Calculated properties

Formula  Symmetry  Theory  Structural energy difference, ZrBeSi prototype minus this structure [meV/atom]
ScCuGe  No. 216  r²SCAN  -19